formula; system; theory; remark; log10 of the relative uptake rate on Co(0001) versus SiO₂ at 150 °C; log10 of the relative uptake rate on Co(0001) versus SiO₂ at 250 °C; log10 of the relative uptake rate on Co(0001) versus SiO₂ at 350 °C
bare Co(0001) versus amorphous SiO2 with 4.1 OH per nm²; initial uptake of bis(cyclopentadienyl)dimethylhafnium with no inhibitor, precursor at 10 Pa; transition-state theory on r2SCAN+rVV10 (no better than guessing on published processes); "this method missed its lab check on sticking probabilities; first steps on ideal surfaces, not a film's selectivity; one patch of a glass that a learned potential made; the slab has a lower form; this approach missed its lab check on selectivity; uptake on Co(0001) may be too high"; 0.0; 0.0; 0.3